Calculated properties

1. skutterudite FeAs3, (100) slab: r²SCAN surface energy γ 0.87 J/m^2
2. Mg5P2Te2 in P-4m2: r2SCAN+rVV10 calculated lowest direct bandgap 2.35 eV